With AM05, we obtain for thortveitite-type scandium pyrosilicate an enthalpy of formation of -3.2 eV per atom.
Calculations on Ga<sub>3</sub>Al<sub>3</sub>N<sub>5</sub>Sb (space group Cm, no. 8) with PET-OMAD-S (machine-learned potential) yield an enthalpy of formation of -0.6 eV per atom.
Calculations on TaGeC<sub>2</sub> (space group P3m1, no. 156) (P3m1 chemical order, 25% hetero-pairs) with r2SCAN yield an enthalpy of formation of 0.2 eV per atom.
With PBE, we obtain for Ba2LaAg5S6 (space group C2/m) (remark: doubtful: it includes the strain energy of another functional's geometry) an enthalpy of formation of -1.1 eV per atom.
Calculations on titanium orthosilicate (space group P6<sub>3</sub>, no. 173) with SevenNet-0 (machine-learned potential) yield an enthalpy of formation of -3.0 eV per atom.
With PW91, we obtain for CaPdF<sub>6</sub> (space group R-3, no. 148) an enthalpy of formation of -2.3 eV per atom.
Calculations on TiMo<sub>3</sub> (space group R-3m, no. 166) with PET-OMAD-S (machine-learned potential) yield an enthalpy of formation of -0.1 eV per atom.
With PBEsol, we obtain for SnVGe<sub>2</sub> (space group Pmm2, no. 25) an enthalpy of formation of 0.5 eV per atom.
With PBE+D3, we obtain for Al<sub>3</sub>PAsSb (space group P3m1, no. 156) an enthalpy of formation of -0.4 eV per atom.
Calculations on Ag<sub>2</sub>TaNbO<sub>6</sub> (space group R-3, no. 148) with vdW-DF-cx (remark: doubtful: it includes the strain energy of another functional's geometry) yield an enthalpy of formation of -2.0 eV per atom.
Calculations on Ba<sub>2</sub>H<sub>3</sub>NO<sub>6</sub> (space group P-62m, no. 189) with r2SCAN yield an enthalpy of formation of -1.7 eV per atom.
Calculations on Ge<sub>2</sub>ZrHfO<sub>6</sub> (space group Amm2, no. 38) with MACE-MPA-0 (machine-learned potential) yield an enthalpy of formation of -2.5 eV per atom.
With PBEsol, we obtain for GaAlSb<sub>2</sub> (space group P3m1, no. 156) an enthalpy of formation of -0.1 eV per atom.
Calculations on PdCr<sub>2</sub>RuP<sub>4</sub> (space group P-3m1, no. 164) with MACE-MPA-0 (machine-learned potential) yield an enthalpy of formation of -0.4 eV per atom.
Calculations on Pb<sub>3</sub>ZnSe<sub>4</sub> (space group P3m1, no. 156) with PBE (remark: doubtful: it includes the strain energy of another functional's geometry) yield an enthalpy of formation of -0.4 eV per atom.
Calculations on Ni<sub>5</sub>CuSn<sub>6</sub> (space group P-3m1, no. 164) with PBE yield an enthalpy of formation of -0.2 eV per atom.
With PBE, we obtain for Mn<sub>4</sub>Ni<sub>4</sub>P<sub>7</sub> (space group I4/mmm, no. 139) an enthalpy of formation of -0.2 eV per atom.
Calculations on NaLiMn<sub>3</sub>O<sub>7</sub> (space group Fmmm, no. 69) with PBE+U yield an enthalpy of formation of -2.0 eV per atom.
Calculations on Ba<sub>2</sub>ZrSnO<sub>6</sub> (space group P4/mmm, no. 123) with r2SCAN (remark: doubtful: it includes the strain energy of another functional's geometry) yield an enthalpy of formation of -3.1 eV per atom.
Calculations on Ba<sub>2</sub>LaAg<sub>3</sub>O<sub>6</sub> (space group P4/mmm, no. 123) with PBE (remark: doubtful: it includes the strain energy of another functional's geometry) yield an enthalpy of formation of -1.7 eV per atom.
With PBE+U, we obtain for Gd2Re3Ge2Si2 (space group P21/c) an enthalpy of formation of -0.4 eV per atom.
Calculations on calcite-type GaBO3 (space group R-3c) with PBEsol yield an enthalpy of formation of -2.2 eV per atom.
With LAK, we obtain for ReMoS<sub>2</sub>Te<sub>2</sub> (space group P3m1, no. 156) (remark: doubtful: it includes the strain energy of another functional's geometry) an enthalpy of formation of -0.3 eV per atom.
With PBE+U, we obtain for Co<sub>3</sub>Al<sub>2</sub>VO<sub>8</sub> (space group R-3m, no. 166) an enthalpy of formation of -2.3 eV per atom.